Calculated properties

crystal & case & method & remark & core-level Si 2p3/2 binding-energy shift (relative to Si bonded to 2 H and 2 N in gaseous SiH2(NEt2)2) [eV] & initial-state part of the Si 2p3/2 shift (relative to Si bonded to 2 H and 2 N in gaseous SiH2(NEt2)2) [eV] & final-state (screening) part of the Si 2p3/2 shift (relative to Si bonded to 2 H and 2 N in gaseous SiH2(NEt2)2) [eV] \\
\hline
dehydrated a-SiO₂ (strained, exposed Si sites, 1.4 free OH nm⁻²) & Si atom (in C4H12NSi; bonded to 2 H and N, and to O of the surface) of reacted SiH2(NEt2)2 (split into C4H12NSi (on O) and C4H10N (on Si)), coverage 0.69 per nm² & r2SCAN ΔSCF on r2SCAN+rVV10 geometries & not checked against measurements; one small patch, and a learned potential made the glass; the surface is metastable, as it has a lower form; other products may be lower & 1.12 & 1.66 & -0.54 \\